DFT (PBE) run on rhombohedral U3P3S (R3c), species: ice, start: crystal finished: first-step gravimetric water uptake from ice, relative to the starting solid = 0.8 %